Computed values

* BaSiO₃ in P2₁2₁2₁, no. 19: r2SCAN bulk modulus 61 GPa
* Ag₂CdSnSe₃S in Cm, no. 8: r²SCAN+rVV10 bulk modulus 53 GPa
* Sr₃Bi₂O in Cmcm, no. 63: r²SCAN+rVV10 bulk modulus 39 GPa
* Ni₂BeSi in Fm3̄m, no. 225: r2SCAN bulk modulus 218 GPa